Computed values

Within PBE0-D3(BJ)//ωB97X-D3(BJ), the gas-phase ion-pair formation e⁻ + SiMeF3 → SiMeF2⁺ + F⁻ + e⁻ (remark: not checked against measurements) is found to have an E_th (thermochemical, 0 K) of 11.31 eV.
Within r²SCAN-D4//ωB97X-D3(BJ), the gas-phase dissociative electron attachment e⁻ + InMe2(SiMe3) → InMe2⁻ + SiMe3 (remark: not checked against measurements) is found to have an E_th (thermochemical, 0 K) of 1.24 eV.
Within r²SCAN-D4//ωB97X-D3(BJ), the gas-phase dissociative ionization e⁻ + c-C5HF7 → C5HF6 (SMILES F[C]1C(F)=CC(F)(F)C1(F)F) + F⁺ + 2 e⁻ (parent molecule: 1,3,3,4,4,5,5-heptafluorocyclopentene) is found to have an E_th (thermochemical, 0 K) of 21.80 eV.
Within ωB97M-V//ωB97X-D3(BJ), the gas-phase dissociative electron attachment e⁻ + GeHEt2 → GeEt2 + H⁻ (remark: not checked against measurements) is found to have an E_th (thermochemical, 0 K) of 1.50 eV.
Within ωB97M-V//ωB97X-D3(BJ), the formation of the Mo(CO)₃⁺/Cl⁻ ion pair in electron collisions with free MoCl(CO)₃ molecules (remark: not checked against measurements) is found to have an E_th (thermochemical, 0 K) of 7.90 eV.
Within CCSD(T)//ωB97X-D3(BJ), the formation of the GeHBr⁺/H⁻ ion pair in electron collisions with free GeH₂Br molecules (remark: not checked against measurements) is found to have an E_th (thermochemical, 0 K) of 10.45 eV.
the gas-phase dissociative ionization e⁻ + AlH(NMe3) → Al(NMe3) + H⁺ + 2 e⁻ was studied in B2GP-PLYP-D3(BJ)//ωB97X-D3(BJ) (remark: not checked against measurements), where its E_th (thermochemical, 0 K) equals 16.61 eV.
the gas-phase dissociative electron attachment e⁻ + VO(NH2) → VO + NH2⁻ was studied in B2GP-PLYP-D3(BJ)//ωB97X-D3(BJ) (remark: not checked against measurements), where its E_th (thermochemical, 0 K) equals 2.65 eV.
Within ωB97M-V//ωB97X-D3(BJ), the electron-induced loss of a singly charged chlorine cation from gas-phase TiFCl leaving neutral TiF and 2 free electrons (remark: not checked against measurements) is found to have an E_th (thermochemical, 0 K) of 17.96 eV.
Within B2GP-PLYP-D3(BJ)//ωB97X-D3(BJ), the gas-phase ion-pair formation e⁻ + RuF2(CO)2 → RuF(CO)2⁺ + F⁻ + e⁻ (remark: not checked against measurements; a ground state's spin is unsure) is found to have an E_th (thermochemical, 0 K) of 9.19 eV.
Within B2GP-PLYP-D3(BJ)//ωB97X-D3(BJ), GeF⁻ formation by electron attachment to gas-phase GeFI with loss of a neutral iodine atom (remark: not checked against measurements) is found to have an E_th (thermochemical, 0 K) of 1.98 eV.
Within r²SCAN-D4//ωB97X-D3(BJ), HfI₃⁻ formation by electron attachment to gas-phase HfI₄ with loss of a neutral iodine atom (remark: not checked against measurements; a ground state's spin is unsure) is found to have an E_th (thermochemical, 0 K) of 2.29 eV.
the gas-phase dissociative electron attachment e⁻ + InMe2(NH2) → InMe(NH2) + CH3⁻ was studied in ωB97M-V//ωB97X-D3(BJ) (remark: not checked against measurements), where its E_th (thermochemical, 0 K) equals 2.72 eV.
Within PBE0-D3(BJ)//ωB97X-D3(BJ), the gas-phase electron–WFCl collision process yielding the WCl⁺ fragment ion, a neutral F atom and 2 free electrons (remark: not checked against measurements; a ground state's spin is unsure) is found to have an E_th (thermochemical, 0 K) of 13.62 eV.
Within r²SCAN-D4//ωB97X-D3(BJ), the formation of the GaH(NH₃)⁺/H⁻ ion pair in electron collisions with free GaH₂(NH₃) molecules (remark: not checked against measurements) is found to have an E_th (thermochemical, 0 K) of 8.32 eV.
the gas-phase dissociative ionization e⁻ + CuH(vtms) → CuH⁺ + SiMe3(vinyl) + 2 e⁻ (vtms: vinyltrimethylsilane) was studied in PBE0-D3(BJ)//ωB97X-D3(BJ) (remark: not checked against measurements), where its E_th (thermochemical, 0 K) equals 10.63 eV.